DFT results

Compound	System	Theory	Remark	¹⁷⁷Hf isotropic hyperfine parameter a$_{iso}$ [MHz]	Dipolar ¹⁷⁷Hf hyperfine coupling constant T (A∥ = a$_{iso}$ + 2T) [MHz]
baddeleyite-type hafnium(IV) oxide	complex of titanium replacing hafnium and a missing oxygen atom, charge -2, spin 1, on the O site with 4 Hf at a mean 2.20 Å, about C1 symmetry, nucleus: Hf with 6 O at 2.03 to 2.26 Å, 3.41 Å from the atom with the most spin	DD-PBE0 on HSE06 geometries	hardly checked against measurements for such a metal; the isotropic part lacks core polarization	-5.02	-0.21